Simulation summary

Formula, Space group, System, measured, Theory, Remark, Magnetic moment [μ_B/atom]
Ta2NiS4, P-3m1, "sheet, 1 layer", -, r2SCAN+rVV10, "doubtful: differences from other cells or methods may come from unequal k-meshes, smearings or other settings", 0.2
KY2MnO5, Immm, -, -, optB86b-vdW, -, 0.4
Fe₃Ni, "R3̄m, rhombohedral", "(0001)-oriented surface, 4.8-Å-thick slab", -, PBEsol, -, 2.2
Mn₄Fe₂Pd₂CoNi₃, "I4mm, tetragonal", -, -, PBEsol, -, 2.0
Ag₄MnCoAl₂S₈, "C2, monoclinic", -, -, HSE06, -, 0.4
MnFeB₃, "Cmcm, orthorhombic", "(001)-oriented surface, 10.3-Å-thick slab", -, r2SCAN+rVV10, -, 0.8
Tl2ReCl2Br4, C2/m, "(001) surface, 5.9 Å film", -, HSEsol, not the ground state, 0.3
ruthenium(III) iodide, "P3̄1m, trigonal", -, -, r2SCAN+D3(BJ), -, 0.2
CePtZn, "Pnma, orthorhombic", -, -, PBEsol, doubtful, 0.0
MnFeCoNi, "P3m1, trigonal", "(112̄0)-oriented surface, 3.7-Å-thick slab", -, r2SCAN, -, 2.5
FeNb2Te5S, Cm, -, -, rVV10, -, 0.2
Ir₂RhCo₃, "P3m1, trigonal", -, -, vdW-DF-C09, -, 0.8
iron indium selenide, "I4̄2m, tetragonal", "(101)-oriented surface, 15.4-Å-thick slab", -, LDA, -, 0.6
monoclinic wolframite-type copper(II) tungstate, "P2/c, monoclinic", -, -, r2SCAN, not the ground state, 0.2
Heusler Zr₂TiAl, -, -, -, r2SCAN+SOC, -, 0.6
ScHfCo₂, "P4/mmm, tetragonal", -, -, HISS, -, 0.3
BaMn₂Ge₂, "I4/mmm, tetragonal", "(100)-oriented surface, 6.0-Å-thick slab", -, r2SCAN, -, 1.0
Zr₃VS₈, "R3̄m, rhombohedral", "nanosheet, 2 monolayers", -, PBEsol, -, 0.1
Co₃Ni, "R3̄m, rhombohedral", "(112̄0)-oriented surface, 4.9-Å-thick slab", -, r2SCAN+rVV10, -, 1.6
InNiO₃, "R3c, rhombohedral", -, -, HISS, -, 0.2
EuTiO₃Cl, -, "(100) thin film, ≈9 Å thick, O → Se substitution at the outermost O sites", -, vdW-DF2, -, 1.0
trirutile-type nickel tantalate, -, "(100)-oriented surface, 9.5-Å-thick slab", -, HSE12s, -, 0.2
UPdIn, "P6̄2m, hexagonal", -, "saturation moment per atom 0.05 μB (Fe2P type, polycrystal, 4.2 K, spontaneous moment)", r2SCAN+SOC, -, 0.8
Ba3Ti2MnO9, P-3m1, -, -, r2SCAN, -, 0.2